First-principles data

Task: estimate the r2SCAN+rVV10 result for Nb2 Ta1 Te6 (Cm).
Answer: Fermi-level DOS projected onto Ta 5d orbitals (per eV per Ta atom) 0.49, Fermi-level DOS projected onto Nb 4d orbitals (per eV per Nb atom) 0.73, Fermi-level DOS projected onto Te 5s orbitals (per eV per Te atom) 0.010 and Fermi-level DOS projected onto Te 5p orbitals (per eV per Te atom) 0.20